r²SCAN run on a-InGaZnO4 (cooling rate 3 K/ps), O atom (bonded to 2 Ga and 1 Zn; to 1 In, 2 Ga and 1 Zn without the defect; 2.52 Å from the defect) at an O vacancy (charge 0; the missing O was bonded to 3 Ga; nearest metals Ga at 1.7 Å, Ga at 1.9 Å, Ga at 2.4 Å, Ga at 2.8 Å and Zn at 3.3 Å) (remark: not checked against measurements; a learned potential made the glass; with the core hole its sign may differ) finished: initial-state chemical shift of the O 1s binding energy from its mean in the defect-free film = 0.32 eV, defect-induced initial-state shift in the O 1s binding energy of the same atom = 0.40 eV
r²SCAN run on Ga-Zn-O in the amorphous phase (Ga:Zn at. ratio 1:2), O atom (bonded to 1 Ga and 2 Zn; 2.79 Å from the defect) at an O vacancy holding one H (charge -1; as H on metal; the missing O was bonded to 2 Ga and 1 Zn; nearest metals Ga at 1.6 Å, Ga at 1.7 Å, Zn at 2.1 Å, Zn at 2.6 Å and Zn at 3.5 Å) (remark: not checked against measurements; a learned potential made the glass; metals trap two of the electrons, and in HSE06 such forms are almost never as stable as charge +1; without the cell's charged background, about 0.2 eV higher per unit of positive charge; with the core hole its sign may differ) finished: initial-state chemical shift of the O 1s binding energy from its mean in the defect-free film = -0.63 eV, defect-induced initial-state shift in the O 1s binding energy of the same atom = -0.13 eV
r²SCAN run on amorphous In-Ga-Zn oxide (In:Ga:Zn = 2:1:1), O atom (bonded to 2 In and 2 Zn; 2.63 Å from the defect) at an O vacancy holding one H (charge -1; as H on metal; the missing O was bonded to 3 In and 1 Zn; nearest metals In at 2.0 Å, In at 2.1 Å, Zn at 2.3 Å, In at 2.5 Å and Zn at 3.3 Å) (remark: not checked against measurements; a learned potential made the glass; it may ionize in a larger cell; metals trap two of the electrons, and in HSE06 such forms are almost never as stable as charge +1; includes a lasting rearrangement of the glass; without the cell's charged background, about 0.2 eV higher per unit of positive charge; with the core hole its sign may differ) finished: initial-state chemical shift of the O 1s binding energy from its mean in the defect-free film = 0.46 eV, defect-induced initial-state shift in the O 1s binding energy of the same atom = -0.22 eV
r²SCAN run on amorphous In-Ga-Zn oxide (In:Ga:Zn = 2:2:1), O atom (bonded to 3 In and 1 Ga; 3.00 Å from the defect) at interstitial H (charge +1; as a hydroxyl; nearest metals In at 2.5 Å, In at 2.7 Å, In at 2.7 Å, In at 2.7 Å and Zn at 2.7 Å) (remark: not checked against measurements; a learned potential made the glass; includes a lasting rearrangement of the glass; without the cell's charged background, about 0.2 eV higher per unit of positive charge; with the core hole its sign may differ) finished: initial-state chemical shift of the O 1s binding energy from its mean in the defect-free film = -0.14 eV, defect-induced initial-state shift in the O 1s binding energy of the same atom = -0.34 eV